- SbSeCl in #12: PET-MAD-S 1.6+D3(BJ) (machine-learned potential) atomic volume 27.3 Å³/atom
- Hf2TiSe2Te4 in C2/m: r2SCAN+D3(BJ) atomic volume 28.2 Å³/atom
- RaPbTeO6 in #149: r2SCAN+rVV10 atomic volume 17.1 Å³/atom
- Si6CSn2Ge3 in #5: r2SCAN atomic volume 20.7 Å³/atom
- ZnSnAsSb in #24: LDA atomic volume 27.4 Å³/atom
- Ge4SeTeS2 in #6: rVV10 atomic volume 24.9 Å³/atom
- CaCo4Sn6 in #121: PBEsol atomic volume 18.5 Å³/atom
- VRu3 in P63/mmc: PET-MAD-S 1.6 (machine-learned potential) atomic volume 13.5 Å³/atom